Calculated properties

V₃Si₂O₈ (space group Pc, #7) by r2SCAN+U and HSE06 → maximum longitudinal piezoelectric coefficient e_33* 1.26 C m⁻², largest longitudinal piezoelectric modulus d 6.2 pC/N, maximum shear piezoelectric coefficient d 11.8 pC/N, absolute hydrostatic piezoelectric constant d_h 0.3 pC/N, maximum longitudinal piezoelectric voltage coefficient 28.7 mV m/N, maximum thickness-mode electromechanical coupling coefficient k_t² 2.1 %
Dy3BeCrS7 (space group P63), at 600 K by r²SCAN → median group velocity v_g of the heat carriers in the direction of maximum thermal conductivity 2.0 km/s, median phonon scattering time for heat-carrying modes in the direction of best heat conduction 5.7 ps
SrNi2V2O8 (space group I41cd) by r2SCAN+U and HSE06 → elastic constant C11 175 GPa, elastic constant C12 72.2 GPa, elastic constant C13 64.5 GPa, elastic constant C33 150 GPa, elastic constant C44 55.0 GPa, elastic constant C66 49.6 GPa
DyPtAs (space group P6₃/mmc, #194) by r²SCAN → percent a-axis strain at 1% volumetric strain 0.20, percent change in lattice parameter c per 1% change in volume 0.60
BaCa₂S₃ (space group P3̄m1, #164), conduction electrons by HSE06 + spin-orbit coupling → thermopower at 300 K for a doping level of 1e+18 cm⁻³ -502 μV K⁻¹, thermopower at 300 K for a doping level of 1e+19 cm⁻³ -306 μV K⁻¹, thermopower at 300 K for a doping level of 1e+20 cm⁻³ -129 μV K⁻¹, thermopower at 300 K for a doping level of 1e+21 cm⁻³ -32 μV K⁻¹
Cu₃In₂(PO₄)₄ (space group P2₁/c, #14) by HSE06 → ion-clamped dielectric constant 3.04, refraction index 1.74, Δn 0.057, normal-incidence reflectance below the band gap 0.074, α_el 28.7 Å³ per formula unit
Ba₄Ti₃O₁₀ (space group I4/mmm, #139) by r²SCAN → bulk modulus (K) 139 GPa
CaZnCo₂F₈ (space group Cmmm, #65) by r2SCAN+U → vibrational Helmholtz free energy at 50 K 47 meV/atom, vibrational Helmholtz free energy at 100 K 45 meV/atom, vibrational Helmholtz free energy at 200 K 33 meV/atom, vibrational Helmholtz free energy at 298 K 11 meV/atom, vibrational Helmholtz free energy at 600 K -96 meV/atom, vibrational Helmholtz free energy at 1000 K -295 meV/atom
Sc2SiO5 (space group I41/amd) by r²SCAN → average longitudinal optical (LO) phonon energy 83 meV
Sr4SbAsO (space group I4mm) by r2SCAN and r2SCAN+rVV10 (remark: signs depend on the cell's orientation) → ionic contribution to the electro-optic coefficient r13 1.20 pm/V, ionic contribution to the electro-optic coefficient r33 -0.65 pm/V, ionic contribution to the electro-optic coefficient r51 0.71 pm/V
ordered YAgSe₀.₅S₁.₅ (space group Cm, #8) by r²SCAN → elastic constant C44 30.2 GPa, elastic constant C55 32.3 GPa, elastic constant C66 25.7 GPa, elastic constant C15 -1.1 GPa, elastic constant C25 -1.4 GPa, elastic constant C35 -1.2 GPa
K₂Se₂ (space group P6̄2m, #189) by r2SCAN and r2SCAN+rVV10 → ion-clamped dielectric constant 3.41, ionic part of the relative permittivity 2.04, refraction index 1.85, Δn 0.381, normal-incidence reflectance below the band gap 0.089, α_el 14.4 Å³ per formula unit